Calculated properties

With PBEsol on HSE06 geometries, we obtain for Ga on Si's site next to interstitial Mn in diamond cubic Si (Fd-3m) (charge +1, spin 5/2, about C3v symmetry, nucleus: Si with 4 Si at 2.36 to 2.42 Å and 1 Mn at 2.82 Å, 2.82 Å from the atom with the most spin, mean of 3 alike) a spin-up minus spin-down electron count in the atom's Voronoi cell of 0.047 electrons. Calculations on a surface O atom (bonded to 2 Hf, and to Ru of the adsorbate; level with the adsorbate-free surface's top heavy atom) beside intact adsorbed Ru(EtCp)2 on clean monoclinic HfO2(001) surface (coverage 0.95 per nm²) with r2SCAN ΔSCF on r2SCAN+rVV10 geometries (remark: its lab check passed, but had no case like this; the surface is metastable, as it has a lower form; partly dissociated, with a bond stretched by over 18%; a bond of the surface opens) yield an O 1s core-level binding energy (CLBE, from the surface's pre-adsorption vacuum level, aligned to one measured peak) of 535.67 eV, a ΔE_B(O 1s) relative to the substrate line of -0.38 eV, an initial-state contribution to the substrate-referenced oxygen 1s binding-energy shift of -0.20 eV and a final-state (screening) contribution to the O 1s binding energy shift from the substrate line of -0.18 eV. Calculations on the Cu_{Zr} defect in monoclinic ZrO2 (P21/c, no. 14) (net spin 1 μB at charge 0 and 0 μB at charge -1) with HISS (remark: the spin is unsure; a lower electronic state was found; the host also self-traps holes; such values missed their lab check) yield a vertical optical emission energy, defect to valence band, charge -1 before capture of 0.15 eV and a vertical optical transition energy for hole ionization at q = 0 of 3.23 eV. Calculations on the association complex formed by HfH3F and AlH3 in the gas phase before they exchange ligands to yield HfH4 and AlH2F (singlet) with PW6B95-D3(BJ)//ωB97X-D3(BJ) (remark: not checked against measurements) yield a ΔH(298 K) relative to separated reactants of -181.5 kJ mol⁻¹. Calculations on hexagonal SiC (4H, P6₃mc) with 1.3×10²¹ Pb atoms/cm³ occupying 2.78% of the C positions (periodic array of neutral dopants, site beside 4 Si (hexagonal), at the undoped r2SCAN lattice, site symmetry 3m, no spin-orbit coupling) with TASK on r2SCAN geometries (remark: not checked against measurements; another form is close in energy, and other methods may prefer it) yield a calculated ⟨E_IB⟩ − E_V of the lowest gap impurity band of 0.79 eV, a calculated minimum energy of the lowest impurity band in the band gap, measured from the valence band maximum of 0.57 eV, a calculated upper edge of the lowest impurity band in the forbidden gap relative to the valence-band top of 0.86 eV, an occupancy of the lowest in-gap impurity band of 100 %, a localisation on the Pb atom of the lowest in-gap impurity band of 34 % and a share of the lowest impurity band in the gap residing on Pb's neighboring atoms of 22 %. Calculations on P diffusion along the Σ11 (113)[1-10] symmetric tilt grain boundary in fcc Rh with DFT (r2SCAN) (remark: this method missed its lab check) yield a ΔE_seg (reference: most stable solute site in bulk Rh, negative = segregation favored) of -0.78 eV. Calculations on the reaction Si-O + HF → Si-F + H-O of one molecule with one Si-O bond in Na2Si2O5 with an amorphous structure (at one 1.67 Å bond picked as typical, with the attacked Si bonded to 4 O, and the leaving O to 2 Si at an angle of 128° to the bond) with transition-state theory on r2SCAN+rVV10 (remark: not checked against measurements; a learned potential made the glass; other bonds change too; the search is unsure in glasses with a metal; the highest of 2 saddles; rough, as the saddle's unstable mode wasn't resolved; no tunnelling or back reaction) yield a lg r at 400 °C (reaction frequency r per bond in s⁻¹, gas uptake equilibrated at 1 bar) of 0.1 and a lg r at 900 °C (reaction frequency r per bond in s⁻¹, gas uptake equilibrated at 1 bar) of 2.8. Calculations on a double C substitution at adjacent upper and lower S sites of an isolated 2H-MoS2 monolayer with rev-vdW-DF2 (remark: not checked against measurements) yield a pairing energy (neutral pair from neutral constituents, positive means attraction) of 0.40 eV. Calculations on an O atom (bonded to 1 Ga and 3 Zn; 2.60 Å from the defect) at interstitial H (charge -1; as H on metal; nearest metals Zn at 1.7 Å, Ga at 1.8 Å, Zn at 2.2 Å, Zn at 3.0 Å and Zn at 3.1 Å) in amorphous GaZnO_x (Ga/Zn = 1/5) with DFT (r2SCAN) (remark: such values missed their lab check; a learned potential made the glass; usually not the lowest form at this charge; the sign means little, as η is near 1) yield a C_Q(¹⁷O) of -2.48 MHz and an asymmetry η_Q of the quadrupole coupling tensor of 0.90. Calculations on N_{O}-N_{O} in MgO (Fm-3m, no. 225) (charge +2, spin 1, about D2h symmetry, nucleus: Mg with 4 O at 1.91 to 2.17 Å and 2 N at 2.01 to 2.03 Å, 2.01 Å from the atom with the most spin, mean of 2 alike) with r2SCAN on HSE06 geometries yield an e²qQ/h for ²⁵Mg of 11.0 MHz and a spin-up minus spin-down electron count in the atom's Voronoi cell of 0.032 electrons. Calculations on the V_{As} defect in zinc-blende AlAs (net spin 1 μB at charge +2 and 0 μB at charge +1) with DD-r2SCAN (remark: one charge is never the lowest (negative U); such barriers missed their lab check, and real ones can be far lower) yield a height of the crossing point above the initial-state minimum in the configuration coordinate diagram, hole capture at q = +1 of 0.04 eV and a Marcus-theory energy barrier to hole capture, initial charge +1 of 0.03 eV. Calculations on gaseous SbH(NEtMe)2 (name: bis(ethylmethylamido)hydridoantimony) with ωB97X-D3(BJ) yield a zero-point vibrational energy of 6.247 eV. With a mean-field microkinetic model on r2SCAN+rVV10//rev-vdW-DF2 (worse than guessing on published processes), we obtain for NiCl2/SiH2Cl2 thermal ALD of NiSi2 (NiCl2 dosed first) on Si-terminated NiSi2(111) (doses: 10 Pa for 2 s then 100 Pa for 10 s, with 5 s purges) (remark: this model missed its lab check; growth may be false or begin too cold, as the functionals may put it too far downhill; growth from the precursor alone may be false; some by-products' volatility is assumed; saturation is unsure, as dense layers rebuild the surface; no growth of NiSi2) a net GPC (Ni, 200 °C) of 0.028 atoms/nm² and a net GPC (Si, 200 °C) of 0.013 atoms/nm². Calculations on an O atom (bonded to 3 Ga at 1.82 to 1.89 Å) in amorphous Ga-Zn oxide (Ga:Zn = 5:1) (defect-free, quenched sample 3) with r2SCAN with semicore states (remark: such values missed their lab check; a learned potential made the glass) yield a C_Q(¹⁷O) of 4.02 MHz. With hybrid DFT (HSE06), we obtain for the Cu_{Ga} defect in ordered Ga0.875Al0.125As (F-43m, no. 216) (an ordered alloy, on the 4a site with 4 As neighbours at a mean 2.46 Å) (remark: spin-orbit coupling matters here, and is left out; may be too deep; less sure for a partly filled d or f shell; this method missed its lab check) a charge-state transition level (0/−) referenced to the VBM of 0.20 eV, a charge-state transition level (0/−) under the CBM of 1.28 eV, a charge-state transition level (−/2−) referenced to the VBM of 0.69 eV and a charge-state transition level (−/2−) under the CBM of 0.79 eV. Calculations on gaseous ZnH(OSiMe3) (name: hydrido(trimethylsiloxo)zinc) with binary-encounter-Bethe (BEB) theory on G0W0 levels//ωB97X-D3(BJ) (remark: this method missed its lab check) yield a peak electron-impact total ionization cross section (TICS) of 17.7 Å². With HSE06 on r2SCAN geometries, we obtain for an O atom (bonded to 1 In and 2 Ga; 3.67 Å from the defect) at an O vacancy (charge 0; the missing O was bonded to 2 In and 2 Ga; nearest metals In at 1.9 Å, Ga at 1.9 Å, Ga at 2.4 Å, In at 2.4 Å and In at 3.6 Å) in amorphous multicomponent oxide with In, Ga and Zn cations in a mole ratio of 2:3:1 (remark: such values missed their lab check; a learned potential made the glass) a C_Q(¹⁷O) of 5.84 MHz. Calculations on V_{Ga}-Zr_{Ga} in β-Ga2O3 (C2/m, no. 12) (on the Ga site with 4 O neighbours at a mean 1.84 Å and the Ga site with 4 O neighbours at a mean 1.84 Å, net spin 2 μB at charge 0 and 1 μB at charge -1) with HISS (remark: it has rearranged away from the named sites; one charge is never the lowest (negative U); from an extrapolated curve; such barriers missed their lab check, and real ones can be far lower) yield a classical electron trapping barrier from configuration-coordinate potential energy curves, defect charge 0 before capture of 0.36 eV. Calculations on the gas-phase abstraction pathway from SiH3N(CH3)2 + Br to SiH2N(CH3)2 + HBr with collision-limit rate theory on ωB97M-V//ωB97X-D3(BJ) (remark: no saddle was found, and the real rate may be far lower) yield an upper bound on log₁₀(k_∞/k_coll) at 100 °C of -1.1, an upper bound on log₁₀(k_∞/k_coll) at 200 °C of -0.6, an upper bound on log₁₀(k_∞/k_coll) at 300 °C of -0.4 and an upper bound on log₁₀(k_∞/k_coll) at 400 °C of -0.3. With DFT-PBEsol, we obtain for the band of the O-H stretch of weakly hydrogen-bonded OH bonded to Si (the lower in wavenumber of 2 such; one mode per cell) at the reacting site after the step O-MoOCl3* + H2O → O-MoOCl2(OH)* + HCl (earlier: MoOCl4 binds at O-H and loses Cl as HCl) on (101) surface of α-cristobalite SiO2 with 4.9 Q³ silanols/nm² (1.6 nm² cell) (remark: the product may have lower forms) a ⟨d⟩ of the stretching bonds of 0.985 Å. Calculations on a 6-atom Co cluster on bare RuAl(110) (lowest flat-lying form) with DFT-PBEsol yield a minimum Co–Co distance within the cluster of 2.29 Å, a shortest interatomic distance to Ru in the surface of 2.31 Å, a net Bader charge of the cluster of -0.94 e, a total Hirshfeld spin moment of the cluster of 11.0 Bohr magnetons and a cluster adhesion energy referenced to the unrelaxed gas-phase cluster in its supported shape (positive means bound) of 15.20 eV. Calculations on V_{Zr}-P_{Si} in ZrSiO4 (I41/amd, no. 141) (charge -3) with DFT (r2SCAN) (remark: such values missed their lab check) yield an O 1s core-electron binding energy shift ΔCEBE referenced to defect-free bulk (initial-state model, mean of 2 atoms at a distance of 4.6 Å from the defect centre) of -0.54 eV. With transition-state theory on PBEsol with r2SCAN+rVV10's prefactor, we obtain for a lone Ni adatom on 1.5% biaxially compressed Au(111) (remark: not checked against measurements; only a scale, as the barrier is under 3 kT) a per-path rate constant for hopping in the lowest-barrier direction at 400 °C of 2.7e+11 s⁻¹. With r2SCAN+rVV10//rev-vdW-DF2, we obtain for the AlI3* → AlI2* + I* step on Al/Ni-terminated NiAl(110) carrying 1.2 preadsorbed 1,4-diisopropyl-1,4-diazabutadiene (iPr-dad) ligands per nm² (1.64 nm² cell, iPr-dad: 1,4-diisopropyl-1,4-diazabutadiene) (remark: the same calculation in rev-vdW-DF2 missed its lab check on clean surfaces' barriers; an adsorbed state may be short-lived; an earlier saddle may be higher) an intrinsic activation energy of the surface step, from the adsorbed reactant of 0.01 eV.